Calculated properties

Calculations on interstitially dissolved N at the [1-10] symmetric tilt Σ3 (112) grain boundary in CsCl-type RuAl (one solute atom per 0.87 nm²) with RPBE (remark: not checked against measurements) yield a segregation energy at the most stable site, relative to an interstitial site in bulk RuAl (negative = favourable) of -0.96 eV.

With PBEsol, we obtain for interstitial B at the coincidence interface of RuAl(110) with Ti-terminated TiN(111) (one solute atom per 1.64 nm², matched at 13:21 surface cells, rotated by 11.3°, TiN strained by 1.7% and -1.2%) (remark: not checked against measurements; an idealized interface, with no sites tried inside the TiN) a segregation energy at the most stable site, relative to an interstitial site in bulk RuAl (negative = favourable) of -1.06 eV.